First-principles data

At the PET-OMAD-S+D3(BJ) (machine-learned potential) level, ordered GaTe0.5Se0.5 (space group P-6m2) shows a B_0 of 37 GPa. At the PET-OMat-S (machine-learned potential) level, CdPbSSe (space group P3m1) shows a B_0 of 41 GPa. According to PBEsol, Li3H2F (space group P-3m1) has a B_0 of 46 GPa. At the HSE12s level, CuNiCaSi2 (space group I-4m2) shows a B_0 of 104 GPa. At the MACE-MPA-0 (machine-learned potential) level, Sn2Cu4Ti3 (space group P-62m) shows a B_0 of 115 GPa. According to PET-OMAD-S (machine-learned potential), ordered In0.5Al0.5S (space group I4/mcm) has a B_0 of 36 GPa. According to r2SCAN, GaIrTiMg (space group F-43m) has a B_0 of 163 GPa. At the PBEsol level, ordered Cs0.5Rb0.5GaO2 (space group I-4) shows a B_0 of 69 GPa.